First-principles data

r2SCAN+D3(BJ) predicts that a (100)-oriented surface of monoclinic Zr2Te (zirconium telluride) (C2/m, #12) (15.2 Å film) has a calculated band-gap energy of 0.0 eV.
HSE03 predicts that a (0001)-oriented surface of hexagonal AmCl3 (americium chloride) (P63/m, #176) (4.1 Å film) (remark: doubtful) has a calculated band-gap energy of 2.4 eV.
r²SCAN predicts that monoclinic InAlGa2P3Sb (Pm, #6) has an incompressibility of 72 GPa.
r²SCAN predicts that Cl_Te (site 1 of 2) in rhombohedral Sc8Bi3AsTe4 (R-3m, #166) (1 in 8) has a ΔE_sub of -0.1 eV.
rSCAN gives Ru_As in tetragonal InAsS4 (I-4, #82) (1 in 5) a total magnetic moment per cell of 1 μB and a largest atomic spin magnetic moment of 0.495 μB.
BEEF-vdW gives the (110) cubic Ru-Cu-Al compound RuCuAl2 surface (Fm-3m, #225) (8.4 Å film) a vacuum work function of 4.9 eV.
HISS gives a (010)-oriented surface of monoclinic TiVO4 (titanium vanadium oxide) (P21/m, #11) (7.3 Å film) a magnetic moment per atom of 0.2 μB per atom.
HSEsol gives the (11-20) hexagonal Y2AsSb surface (P63/mmc, #194) (8.3 Å film) (remark: doubtful: this k-mesh is coarse for a metal) an EA of 3.8 eV.
r2SCAN+SOC gives a (110)-oriented surface of tetragonal Ca5Zn4Ge (calcium zinc germanide) (P4/mmm, #123) (5.1 Å film) (remark: doubtful: it includes the strain energy of another functional's geometry) a γ_surf of 0.7 J m⁻².
HSE06 predicts that a sheet of CoS2O6F2 (P-3) (2 layers) has a largest atomic spin magnetic moment of 2.767 μB.
GGA-PBEsol gives neutral V_Y in cubic YCu6O8 (yttrium copper oxide) (Fm-3m, #225) (60-atom cell, from the pure elements) a formation energy E_f of 11.5 eV.
SOGGA gives the (110) tetragonal Y-Sc-Cu compound YScCu surface (I4mm, #107) (7.0 Å film) (remark: doubtful: it includes the strain energy of another functional's geometry) a γ_surf of 1.2 J m⁻².
r²SCAN gives orthorhombic GeSiC2 (Ama2, #40) a density of states N(E) averaged over approximately EF ± 0.2 eV of 0.258 states/eV per atom.
GGA-PBEsol predicts that tetragonal Cr-Pd-Ag compound CrPd2Ag (P4/mmm, #123) has a density of states N(E) averaged over approximately EF ± 0.4 eV of 0.856 states/eV per atom, a spin polarisation near the Fermi level of 73.66 %, a shear modulus (VRH average) of 70.49 GPa, a Young's modulus (Voigt–Reuss–Hill average) of 184.7 GPa, a C11 of 225.8 GPa and a C12 of 114.0 GPa.
PET-OMat-S (machine-learned potential) predicts that Fe6GaSi (P4/mmm) has an enthalpy of formation of -0.2 eV per atom.
rev-vdW-DF2 predicts that the (11-20) surface of CsRhSe2 (P-3m1) (11.6 Å film) has an EA of 2.8 eV.
r²SCAN predicts that the (110) surface of ScTiCo2 (P4/mmm) (6.3 Å film) (remark: doubtful) has a calculated band-gap energy of 0.0 eV.
GGA-PBEsol gives Ba2Mg2Ga (C2/c) an incompressibility of 24 GPa.
HSE06 predicts that PrCd2 (P6/mmm) has a calculated band-gap energy of 0.0 eV.
HSE06 predicts that the (100) tetragonal Mg-Rh-Ni compound MgRh2Ni surface (I-4m2, #119) (3.7 Å film) has a calculated band-gap energy of 0.0 eV.
r²SCAN predicts that Pb_In in tetragonal Zr-Ag-In compound Zr2AgIn (I4/mmm, #139) (1 in 8) has an a-axis lattice constant of 4.427 Å, a c of 8.560 Å, a mean distance between the dopant and its 12 nearest neighbours of 3.121 Å and a per-atom volume change ΔV/V0 of 0.430 %.
HISS gives the (100) surface of PtIn5 (I4/mcm) (3.5 Å film) a density of states N(E) averaged over approximately EF ± 0.2 eV of 0.502 states/eV per atom.
v2-sregTM predicts that hexagonal UIr3B2 (uranium iridium boride) (P6/mmm, #191) has a density of states N(E) averaged over approximately EF ± 0.4 eV of 0.746 states/eV per atom, a spin polarisation near the Fermi level of 50.53 % and a largest atomic spin magnetic moment of 2.104 μB.
r²SCAN gives Bi_Zn in hexagonal ZnS (1 in 18) an a-axis lattice constant of 3.826 Å, a c of 6.375 Å, a mean distance between the dopant and its 4 nearest neighbours of 2.758 Å and a per-atom volume change ΔV/V0 of 3.144 %.
SevenNet-0 (machine-learned potential) predicts that a (110)-oriented surface of cubic Rb3CrH6 (rubidium chromium hydride) (Fm-3m, #225) (6.2 Å film) has a γ_surf of 0.1 J m⁻².
GGA-PBEsol gives the (010) orthorhombic Ti-Ta-Mo compound TiTaMo4 surface (Cmmm, #65) (9.5 Å film) a density of states N(E) averaged over approximately EF ± 0.2 eV of 1.708 states/eV per atom.
PET-OMat-S (machine-learned potential) predicts that orthorhombic Fe-Pd-Mn-Ni compound Fe2PdMn3Ni9 (Imm2, #44) has a shear modulus (VRH average) of 67.38 GPa, a Young's modulus (Voigt–Reuss–Hill average) of 176.9 GPa, a maximum phonon frequency at Γ (simulation cell) of 291.8 cm-1, a mixing enthalpy with respect to Imm2 FeMnNi3 and Imm2 PdMnNi3 of -7.27 meV per atom, a Poisson's ratio νH in the Hill approximation of 0.313 and a longitudinal acoustic velocity (polycrystalline average) of 5.366 km s⁻¹.
optPBE-vdW gives Nb_Sc (14-fold site) in orthorhombic Mg-Sc compound Mg5Sc3 (Cmmm, #65) (1 in 12) a density of states N(E) averaged over approximately EF ± 0.4 eV of 0.877 states/eV per atom.
OFR2 predicts that monoclinic CoNi2Se4 (cobalt nickel selenide) (C2/m, #12) (remark: doubtful: it includes the strain energy of another functional's geometry) has an enthalpy of formation of -0.3 eV per atom.
r²SCAN predicts that the (11-20) trigonal V-Ru compound V2Ru surface (P-3m1, #164) (8.4 Å film) has a vacuum work function of 4.7 eV.
GGA-PBEsol gives tetragonal Ta-Nb-In compound Ta3Nb3In2 (I4mm, #107) an enthalpy of formation of 0.0 eV per atom.
r2SCAN+rVV10 predicts that Si substituting for As in Co2AsO4Cl (P21/m) (1 in 4) has a total magnetic moment per cell of 25 μB and a largest atomic spin magnetic moment of 2.722 μB.